HSE06 hybrid DFT gives Se_N in GaAl₇N₈ (Cm) (ordered alloy, Wyckoff position 4b coordinated by 3 Al and 1 Ga atoms at 1.90 Å on average) (remark: a lower state may be missing; a charge may not be stable; a further charge may be stable; this method missed its lab check) a q_min (lowest stable charge state) of -1 e.
ωB97M-V//r2SCAN+rVV10 predicts that the ligand transfer F* + SiCl4 → Cl* + SiFCl3, which hands Cl to a top Al atom (originally bonded to 2 O and 2 F; already with 1 Cl in place of as many F) on fluorinated α-Al₂O₃(0001) with 10.2 F/nm² (surface unit cell of 1.37 nm²) (remark: r2SCAN+rVV10 missed its lab check on barriers; a lower path may exist; other bonds change too; the product has a lower form; the starting surface has a lower form) has an overall energy barrier, desorption included (largest energy rise from any state to any later state) of 2.48 eV.
LAK on r2SCAN geometries predicts that an O atom (bonded to 1 In, 1 Ga and 1 Zn; 3.13 Å from the defect) at an O vacancy holding two H (charge +2; as one H on metal and a hydroxyl; the missing O was bonded to 2 In, 1 Ga and 1 Zn; nearest metals Zn at 2.0 Å, In at 2.2 Å, In at 2.3 Å, Ga at 2.5 Å and In at 3.4 Å) in amorphous In-Ga-Zn oxide (In:Ga:Zn = 1:2:1) (remark: such values missed their lab check; a learned potential made the glass) has an electric quadrupole coupling constant C_Q of the O-17 nucleus of 2.62 MHz.
PBE0-D3(BJ) on r2SCAN+rVV10 geometries gives the reaction Nb-O + H2 → Nb-H + H-O of one molecule with one Nb-O bond in amorphous Nb2O5 (at one 1.88 Å bond picked for a low transition state and for a low product, with the attacked Nb bonded to 5 O, and the leaving O to 2 Nb at an angle of 99° to the bond) (remark: a learned potential made the glass) a calculated E_g(Γ) before the molecule arrives of 4.87 eV and a calculated E_g(Γ) of the cell in the reactant complex of 4.89 eV.
binary-encounter-Bethe (BEB) theory on G0W0 levels//ωB97X-D3(BJ) predicts that gaseous Sr(OH) (name: hydroxostrontium) (remark: not checked against measurements) has an electron energy E_max at peak ionization cross section of 42 eV.
HSE06 hybrid DFT predicts that polar orthorhombic (Pca21) Hf0.5Zr0.5O2 with Se on 1.56% of the anion sites (stress-free, one quasi-random Hf16Zr16O63Se cell) (remark: not checked against measurements) has a direction-averaged optical permittivity of 4.67.
LAK with a full core hole on r2SCAN geometries predicts that an O atom (neighbours In at 2.06 Å (which has 5 O), In at 2.12 Å (6 O), In at 2.17 Å (7 O)) in amorphous In-Ga-Zn oxide (In:Ga:Zn = 3:1:1) (defect-free, quenched sample 7, 1 eV broadening, energy scale calibrated to ZnO's measured peak) (remark: not checked against measurements; a learned potential made the glass) has a maximum cross-section σ_max of the 1st of 3 O K-edge absorption peaks of 1.16 Mb, an O K-edge XANES peak height (absolute cross section, 2nd of 3 peaks) of 0.67 Mb and an O K-edge NEXAFS cross section at the 3rd of 3 maxima of 0.55 Mb.
r2SCAN ΔSCF on r2SCAN+rVV10 geometries predicts that a C atom (bonded to 3 H and Si) of intact adsorbed SiMeCl3 on clean (100)-oriented TiN surface (adsorption density 0.86 nm⁻²) (remark: its lab check passed, but had no case like this; at best metastable, as a reacted form is lower) has a C 1s core-level binding energy relative to E_F (calibrated against one experimental peak) of 285.13 eV.
r2SCAN meta-GGA predicts that an O atom (bonded to 3 Ga at 1.84 to 1.89 Å) (the 2nd highest in coupling of 3 such) in a-InGaO (In:Ga = 1:5) (no defects, quench #6) (remark: such values missed their lab check; a learned potential made the glass) has an electric quadrupole coupling constant C_Q of the O-17 nucleus of 5.29 MHz and an electric field gradient asymmetry parameter of 0.24.
binary-encounter-Bethe (BEB) theory on G0W0 levels//ωB97X-D3(BJ) gives gaseous Hf(GeH3)(NMe2)3 (name: tris(dimethylamido)(germyl)hafnium) (remark: not checked against measurements) a maximum total electron ionization cross section σ_max of 36.3 Å² and an electron energy E_max at peak ionization cross section of 68 eV.
PBE0-D3(BJ)/SMD//B3LYP-D4 with no outer waters and a literature proton hydration energy gives the aqueous equilibrium [Pt(C6H5N3)(H2O)3]²⁺ ⇌ [Pt(C6H5N3)(OH)(H2O)2]⁺ + H⁺ (ligand, in any protonation state: benzotriazole) (remark: the same calculation in ωB97M-V/SMD missed its lab check; the method's mean absolute error on like measurements is 4.1 log units) an acidity constant pK_a at 25 °C of -0.8.
RPBE on r2SCAN+rVV10 geometries predicts that a shorted capacitor of polar (Pca21) HfO2 (001) between Rh(111) electrodes (8 cation planes thick, fcc Rh strained to fit the film, abrupt single-domain model, polarization counted from cubic fluorite) (remark: not checked against measurements; the electrode is strained by up to 5.8%) has an out-of-plane internal field E_int in the film (positive if parallel to the polarization) of 3.9 MV/cm.
RPBE on rescaled r2SCAN geometries gives an isolated [100] nanowire with a diameter of 1.52 nm, made of ScAl (Pm3̄m) (32-atom Al₁₆Sc₁₆ repeat unit) (remark: not checked against measurements) a per-atom excess energy E_exc vs. bulk (0 K) of 0.429 eV per atom and an excess energy per unit nominal surface area at 0 K of 1.33 J m⁻².
HSE06 ΔSCF gives an O atom (bonded to 3 Hf at 1.99 to 2.04 Å; 5.8 Å into the amorphous HfO2 from the interface) in a stack of a-HfO₂ on a-InGaZnO₄ (remark: atoms' shifts narrowly missed their lab check; one small model of the interface) an O 1s BE shift (reference: mean peak position inside the amorphous HfO₂ film) of 0.19 eV.
HSE06 hybrid DFT predicts that Ag on Si's site next to interstitial H in diamond cubic Si (Fd-3m) (in its lowest form at each charge) (remark: the spin is unsure) has a thermodynamic transition level ε(0/-1) relative to the valence band maximum at a hydrostatic volumetric strain of -1.5% of 0.708 eV, a (0/-1) charge transition level above the VBM at -1% strain under uniaxial stress along [110], most favorable defect orientation of 0.627 eV and a (0/-1) charge transition level above the VBM at +1% strain under uniaxial stress along [110], most favorable defect orientation of 0.714 eV.
HSE06 hybrid DFT gives Vac_O-Sc_Hf in o-hafnium(IV) oxide (Pca2₁) (charge +2, spin 1/2, on the O site with 3 Hf at a mean 2.10 Å, about C1 symmetry, nucleus: Hf with 7 O at 2.09 to 2.20 Å, 2.15 Å from the atom with the most spin) (remark: the electron may be partly the host's own) an atomic spin population (Voronoi partitioning) of -0.011 electrons, a s contribution to the site's PAW-sphere spin magnetisation of -0.001 electrons, an integrated p spin density inside the atomic PAW sphere of -0.001 electrons and a d-orbital spin population in the atom's PAW sphere of -0.011 electrons.
r2SCAN meta-GGA gives the Σ17 (410)[001] symmetric tilt grain boundary in fcc Cu (tension along z (GB normal) at 0 K, ε_xx = ε_yy = 0, 54-site bicrystal, min. width 3.6 Å, inter-GB distance 12 Å, ENCUT = 450 eV, ε_zz referred to the pure bicrystal length, σ_zz > 0 for tension) (remark: not fully relaxed) a normal stress at 13.5% strain of 10.3 GPa and a normal stress at 15% strain of 10.1 GPa.
rev-vdW-DF2 predicts that CH₃ adsorption on Al-terminated θ-phase CuAl₂(001) bearing 2.2 preadsorbed 1,1,1,5,5,5-hexafluoroacetylacetonate ligands per nm² (1.83 nm² cell, hfac: hexafluoroacetylacetonate) (remark: this method missed its lab check on clean surfaces; the surface itself rearranges; the layer rearranges into a lower form than its reference; the search may have missed a lower arrangement of the layer; the clean surface's cell may differ in width) has a change in adsorption energy relative to the clean surface (positive = weaker binding) of 0.04 eV.
r2SCAN ΔSCF on r2SCAN+rVV10 geometries predicts that an O atom (bonded to C, and to 2 Ir of the surface) of intact adsorbed HCHO on Ir(111), with a quarter layer of O in fcc hollows (2×2) (coverage 0.98 per nm²) (remark: not checked against measurements; at best metastable, as a reacted form is lower) has a ΔBE(O 1s) vs. O bonded to C in HCHO(g) (adsorbate-free surface work function Φ added) of -3.28 eV, an O 1s BE shift, initial-state part (adsorbate-free surface WF added, reference: O bonded to C in gas-phase HCHO) of 2.01 eV and an electronic relaxation part of the work-function-corrected oxygen 1s XPS shift vs. O attached to C in HCHO vapour (Φ of the adsorbate-free surface added) of -5.29 eV.
BEEF-vdW on rev-vdW-DF2 geometries gives an ordered monolayer of the amine C6H7N (R-NH2 → RNH2*, R = phenyl) on pristine (110) facet of Ta (surface density 5.21 molecules per nm², 2 in each cell) (remark: not checked against measurements) a substrate workfunction (WF) before SAM deposition of 5.01 eV.
r2SCAN+rVV10 gives one HF molecule in amorphous SiOₓ with x = 1.75 (modelled as Si40O70) (at one cell's lowest site, centred 2.57 Å from the nearest atom of the undisturbed glass, closest contact H to O 1.64 Å) (remark: not checked against measurements; the glass is a bond-switching model) a solution energy (relative to the free gas, negative if bound) of -0.57 eV and a ZPE correction to the solution energy of 0.08 eV.
DFT (PBEsol) predicts that the band of the bend of CH bonded to two C and N (the higher in wavenumber of 2 such; 2 modes per cell) at the reacting site after the step SiH3(NiPr2) → SiH3* + NiPr2* on pristine Mo(110) slab (1.1 nm² supercell) (remark: such values missed their lab check in r2SCAN+rVV10; the product may have lower forms) has an ω_harm (intensity-weighted mean) of 1275 cm⁻¹.
optB88-vdW//rev-vdW-DF2 gives NH₃/Rh(211) (methylcyclopentadienyl precoverage 1.7 nm⁻²) (1.78 nm² surface supercell) (remark: the same calculation in rev-vdW-DF2 missed its lab check on clean surfaces; the layer has a lower arrangement that the search missed; the clean surface's cell may differ in width) a change in adsorption energy relative to the clean surface (positive = weaker binding) of 0.22 eV.
ωB97M-V/SMD//B3LYP-D4 with no outer waters gives [La(C₂O₄)₂(H₂O)₄]− in water (dodecahedral, singlet, ligand bound by 4 carboxyl O; ligand, in any protonation state: oxalate) a HOMO level of -9.499 eV, an energy of the lowest unoccupied molecular orbital (which may be diffuse) of 0.472 eV, an implicit solvation energy of -654.1 kJ/mol and a dipole moment about the center of mass of 37.61 D.
r2SCAN meta-GGA gives Co_Al in GaAl₃P₄ (P4̄3m) (atomically ordered alloy) (remark: this charge state isn't settled) a d_min(Co–P), q = 0 of 2.25 angstrom and an off-center distance of the Co dopant, charge state 0 of 0.00 angstrom.
PBEsol on HSE06 geometries gives W_Hf-La_Zr in hafnium zirconate (Pc) (polar orthorhombic phase, Hf and Zr in alternate (001) planes, charge -1, spin 1, about C1 symmetry, nucleus: Zr with 7 O at 2.04 to 2.25 Å, 3.43 Å from the atom with the most spin) (remark: not checked against measurements; the sign means little, as η is near 1) a quadrupolar coupling constant of ⁹¹Zr of 15.3 MHz.
HSE06 on r2SCAN geometries predicts that a Zn atom (bonded to 3 O at 1.86 to 2.02 Å) in a-GaZnO (Ga:Zn = 1:5) (no defects, quench #4) (remark: such values missed their lab check; a learned potential made the glass; the sign means little, as η is near 1) has a ⁶⁷Zn quadrupole coupling C_Q (eQV_zz/h) of -42.7 MHz.
RPBE//rev-vdW-DF2 predicts that the reaction AlH2(dmap)* → AlH2* + dmap* on Al/Cu-terminated η2-CuAl(001) (axes b < c < a) (dmap: 1-dimethylamino-2-propoxide) has an E_TS − E_IS, with the adsorbed reactant as initial state of 1.72 eV and an E_TS relative to the gas-phase reactant of 0.28 eV.
r2SCAN meta-GGA predicts that an O atom (bonded to 3 In and 1 Zn; 3.80 Å from the defect) at interstitial H (charge -1; as H on metal; nearest metals In at 1.8 Å, Zn at 2.6 Å, In at 3.1 Å, Zn at 3.1 Å and Zn at 3.1 Å) in a-InZnO (In:Zn = 1:1) (remark: not checked against measurements; a learned potential made the glass; usually not the lowest form at this charge; without the cell's charged background, about 0.2 eV higher per unit of positive charge; with the core hole its sign may differ) has an O 1s BE shift (initial state only) vs. mean O BE of the defect-free film of 0.17 eV and an initial-state O 1s core-level binding energy shift relative to the same atom in the defect-free structure of 0.02 eV.
harmonic transition-state theory on rev-vdW-DF2 predicts that the dissociation of adsorbed RuCl(CO)₂ into adsorbed Ru(CO)₂ and Cl on Ru(0001) (remark: this method missed its lab check on barriers; a ligand is bound by another atom than usual) has a log10 of the site-normalized backward rate constant in s⁻¹ at unit coverages, 300 °C of 8.3.
DD-PBE0 on HSE06 geometries predicts that Mg_Si in 3C-carborundum (F4̄3m) (3C polytype, charge -1, spin 1/2, about C3v symmetry, nucleus: C with 3 Si at 1.82 to 1.83 Å and 1 Mg at 2.06 Å, 3.44 Å from the atom with the most spin, mean of 3 alike) has an isotropic HFCC for ¹³C of 4.09 MHz, a dipolar ¹³C hyperfine coupling constant T (A∥ = a_iso + 2T) of 4.41 MHz and an atomic spin population (Voronoi partitioning) of 0.040 electrons.
HSE06 on r2SCAN geometries gives Si (Fd-3m) with S on 0.781% of the Si sites (3.9×10²⁰ cm⁻³) (periodic array of neutral dopants, at the undoped r2SCAN lattice, no spin-orbit coupling) (remark: not checked against measurements; its carriers are neither clearly free nor bound) a zone-folding-corrected conduction-band group velocity relative to the undoped band's, at the Fermi level that one electron per dopant would give of 0.95, a Bloch spectral weight of the unfolded CB where E_F would lie if each dopant donated one electron of 69 %, a relative S weight in conduction-band states at the one-electron-per-dopant filling level of 3.3 % and a projected weight of the undoped conduction band on the atom to be replaced, at the level one electron per dopant would reach of 0.8 %.